compound; case; functional; remark; result
InGaZnO4 (amorphous, quench rate = 270 K/ps); In atom (bonded to 6 O at 2.07 to 2.62 Å), defect-free, melt-quenched sample 4; r2SCAN; "such values missed their lab check, which had only other elements; a learned potential made the glass"; "¹¹⁵In C_Q 292 MHz; asymmetry parameter η of the electric field gradient tensor 0.40"
amorphous In-Ga mixed oxide with a molar In-to-Ga ratio of 3:1; "In atom (bonded to 5 O; 3.42 Å from the defect) at an O vacancy (charge +2; the missing O was bonded to 3 In and 1 Ga; nearest metals Ga at 1.9 Å, In at 2.3 Å, In at 2.5 Å, In at 2.5 Å and In at 3.4 Å)"; HSE06 on r²SCAN geometries; "such values missed their lab check, which had only other elements; a learned potential made the glass; includes a lasting rearrangement of the glass"; ¹¹⁵In C_Q -202 MHz
amorphous multicomponent oxide with In, Ga and Zn cations in a mole ratio of 1:3:6; "In atom (bonded to 4 O; to 5 O without the defect; 3.66 Å from the defect) at interstitial H (charge -1; as H on metal; nearest metals Ga at 1.6 Å, Zn at 1.9 Å, Ga at 2.5 Å, Zn at 3.2 Å and Zn at 3.5 Å)"; HSE06 on r²SCAN geometries; "such values missed their lab check, which had only other elements; a learned potential made the glass; usually not the lowest form at this charge"; ¹¹⁵In C_Q 258 MHz
amorphous multicomponent oxide with In, Ga and Zn cations in a mole ratio of 10:1:1; "In atom (bonded to 5 O; 3.55 Å from the defect) at interstitial H (charge -1; as a hydroxyl; nearest metals Zn at 2.5 Å, In at 2.6 Å, In at 2.7 Å, In at 3.4 Å and In at 3.6 Å)"; r2SCAN; "such values missed their lab check, which had only other elements; a learned potential made the glass; it may ionize in a larger cell; metals trap two of the electrons, and in HSE06 such forms are almost never as stable as charge +1; includes a lasting rearrangement of the glass"; "¹¹⁵In C_Q -143 MHz; asymmetry parameter η of the electric field gradient tensor 0.79"
amorphous In-Zn mixed oxide with a molar In-to-Zn ratio of 1:1; "In atom (bonded to 6 O; 2.34 Å from the defect) at interstitial H (charge +1; as a hydroxyl; nearest metals In at 2.3 Å, Zn at 2.5 Å, In at 2.6 Å, In at 2.6 Å and In at 2.9 Å)"; LAK on r²SCAN geometries; "such values missed their lab check, which had only other elements; a learned potential made the glass"; ¹¹⁵In C_Q -105 MHz
amorphous multicomponent oxide with In, Ga and Zn cations in a mole ratio of 2:1:2; In atom (bonded to 6 O at 2.10 to 2.60 Å), defect-free, melt-quenched sample 3; HSE06 on r²SCAN geometries; "such values missed their lab check, which had only other elements; a learned potential made the glass; the sign means little, as η is near 1"; ¹¹⁵In C_Q -123 MHz
amorphous In-Ga-Zn oxide (In:Ga:Zn = 3:1:2); In atom (bonded to 5 O at 2.07 to 2.28 Å), defect-free, quenched sample 3; r2SCAN; "such values missed their lab check, which had only other elements; a learned potential made the glass"; "¹¹⁵In C_Q -154 MHz; asymmetry parameter η of the electric field gradient tensor 0.41"
amorphous multicomponent oxide with In, Ga and Zn cations in a mole ratio of 2:1:3; "In atom (bonded to 6 O; 2.82 Å from the defect) at interstitial H (charge +1; as a hydroxyl; nearest metals Ga at 2.4 Å, In at 2.6 Å, In at 2.7 Å, In at 2.8 Å and In at 3.1 Å)"; HSE06 on r²SCAN geometries; "such values missed their lab check, which had only other elements; a learned potential made the glass"; ¹¹⁵In C_Q 182 MHz
amorphous In-Zn mixed oxide with a molar In-to-Zn ratio of 1:3; "In atom (bonded to 6 O; 2.58 Å from the defect) at interstitial H (charge -1; as a hydroxyl; nearest metals Zn at 2.2 Å, Zn at 2.3 Å, In at 2.5 Å, In at 2.6 Å and In at 2.6 Å)"; LAK on r²SCAN geometries; "such values missed their lab check, which had only other elements; a learned potential made the glass; it may ionize in a larger cell; metals trap two of the electrons, and in HSE06 such forms are almost never as stable as charge +1; includes a lasting rearrangement of the glass"; ¹¹⁵In C_Q 148 MHz
amorphous In-Zn mixed oxide with a molar In-to-Zn ratio of 2:1; In atom (bonded to 5 O at 2.09 to 2.19 Å), defect-free, melt-quenched sample 1; HSE06 on r²SCAN geometries; "such values missed their lab check, which had only other elements; a learned potential made the glass; the sign means little, as η is near 1"; ¹¹⁵In C_Q -257 MHz
In2O3 in the amorphous phase; "In atom (bonded to 5 O; 3.88 Å from the defect) at an O vacancy (charge +2; the missing O was bonded to 4 In; nearest metals In at 2.1 Å, In at 2.2 Å, In at 2.9 Å, In at 3.0 Å and In at 3.9 Å)"; HSE06 on r²SCAN geometries; "such values missed their lab check, which had only other elements; a learned potential made the glass"; ¹¹⁵In C_Q -269 MHz
amorphous In-Ga oxide (In:Ga = 2:1); "In atom (bonded to 6 O; 3.92 Å from the defect) at an O vacancy holding one H (charge +1; as H on metal; the missing O was bonded to 3 In and 1 Ga; nearest metals In at 2.1 Å, Ga at 2.1 Å, In at 2.4 Å, In at 2.6 Å and In at 3.3 Å)"; HSE06 on r²SCAN geometries; "such values missed their lab check, which had only other elements; a learned potential made the glass"; ¹¹⁵In C_Q 124 MHz
amorphous multicomponent oxide with In, Ga and Zn cations in a mole ratio of 5:1:6; "In atom (bonded to 6 O; 3.70 Å from the defect) at an O vacancy (charge +2; the missing O was bonded to 2 In and 2 Zn; nearest metals Zn at 1.9 Å, In at 2.2 Å, In at 2.3 Å, Zn at 2.6 Å and Ga at 3.2 Å)"; HSE06 on r²SCAN geometries; "such values missed their lab check, which had only other elements; a learned potential made the glass"; ¹¹⁵In C_Q -143 MHz
amorphous multicomponent oxide with In, Ga and Zn cations in a mole ratio of 1:1:4; In atom (bonded to 6 O at 2.07 to 2.33 Å), defect-free, melt-quenched sample 4; r²SCAN with semicore states; "such values missed their lab check, which had only other elements; a learned potential made the glass"; ¹¹⁵In C_Q 100 MHz
amorphous multicomponent oxide with In, Ga and Zn cations in a mole ratio of 5:1:3; "In atom (bonded to 6 O; 2.97 Å from the defect) at an O vacancy holding one H (charge -1; as H on metal; the missing O was bonded to 2 In, 1 Ga and 1 Zn; nearest metals Ga at 2.0 Å, In at 2.2 Å, In at 2.2 Å, Zn at 2.3 Å and In at 3.4 Å)"; LAK on r²SCAN geometries; "such values missed their lab check, which had only other elements; a learned potential made the glass; it may ionize in a larger cell; metals trap two of the electrons, and in HSE06 such forms are almost never as stable as charge +1"; ¹¹⁵In C_Q 127 MHz
amorphous multicomponent oxide with In, Ga and Zn cations in a mole ratio of 1:3:2; In atom (bonded to 6 O at 2.12 to 2.25 Å), defect-free, melt-quenched sample 3; HSE06 on r²SCAN geometries; "such values missed their lab check, which had only other elements; a learned potential made the glass"; ¹¹⁵In C_Q 120 MHz
amorphous multicomponent oxide with In, Ga and Zn cations in a mole ratio of 3:1:1; "In atom (bonded to 6 O; 3.09 Å from the defect) at interstitial H (charge -1; as a hydroxyl; nearest metals Zn at 2.3 Å, Zn at 2.5 Å, In at 2.5 Å, In at 2.8 Å and Ga at 3.0 Å)"; HSE06 on r²SCAN geometries; "such values missed their lab check, which had only other elements; a learned potential made the glass; metals trap two of the electrons, and in HSE06 such forms are almost never as stable as charge +1; includes a lasting rearrangement of the glass"; ¹¹⁵In C_Q -194 MHz
amorphous In-Zn mixed oxide with a molar In-to-Zn ratio of 5:1; "In atom (bonded to 5 O; 3.53 Å from the defect) at an O vacancy holding two H (charge +2; as one H on metal and a hydroxyl; the missing O was bonded to 3 In; nearest metals In at 2.1 Å, In at 2.1 Å, In at 2.3 Å, In at 3.4 Å and In at 3.6 Å)"; r2SCAN; "such values missed their lab check, which had only other elements; a learned potential made the glass; includes a lasting rearrangement of the glass"; "¹¹⁵In C_Q 86 MHz; asymmetry parameter η of the electric field gradient tensor 0.32"
amorphous multicomponent oxide with In, Ga and Zn cations in a mole ratio of 3:2:1; "In atom (bonded to 5 O; 3.45 Å from the defect) at an O vacancy holding one H (charge -1; as H on metal; the missing O was bonded to 2 In and 2 Ga; nearest metals Ga at 2.0 Å, In at 2.1 Å, In at 2.2 Å, Ga at 2.2 Å and In at 3.5 Å)"; HSE06 on r²SCAN geometries; "such values missed their lab check, which had only other elements; a learned potential made the glass; metals trap two of the electrons, and in HSE06 such forms are almost never as stable as charge +1"; ¹¹⁵In C_Q -96 MHz
amorphous multicomponent oxide with In, Ga and Zn cations in a mole ratio of 4:2:3; "In atom (bonded to 5 O; 3.93 Å from the defect) at an O vacancy holding two H (charge +2; as one H on metal and a hydroxyl; the missing O was bonded to 1 In, 1 Ga and 2 Zn; nearest metals Ga at 1.8 Å, Zn at 2.1 Å, In at 2.5 Å, Zn at 2.9 Å and Zn at 3.5 Å)"; HSE06 on r²SCAN geometries; "such values missed their lab check, which had only other elements; a learned potential made the glass"; ¹¹⁵In C_Q 249 MHz
amorphous multicomponent oxide with In, Ga and Zn cations in a mole ratio of 2:1:1; "In atom (bonded to 5 O; 2.69 Å from the defect) at interstitial H (charge +1; as a hydroxyl; nearest metals Zn at 2.4 Å, Ga at 2.5 Å, In at 2.7 Å, Zn at 2.8 Å and Ga at 3.1 Å)"; LAK on r²SCAN geometries; "such values missed their lab check, which had only other elements; a learned potential made the glass"; ¹¹⁵In C_Q -471 MHz
amorphous In-Ga-Zn oxide (In:Ga:Zn = 1:2:1); "In atom (bonded to 5 O; 3.01 Å from the defect) at an O vacancy holding two H (charge 0; as two H on metals; the missing O was bonded to 1 Ga and 3 Zn; nearest metals Zn at 1.7 Å, Zn at 1.9 Å, Zn at 1.9 Å, Ga at 2.4 Å and In at 3.5 Å)"; HSE06 on r²SCAN geometries; "such values missed their lab check, which had only other elements; a learned potential made the glass; includes a lasting rearrangement of the glass"; ¹¹⁵In C_Q -305 MHz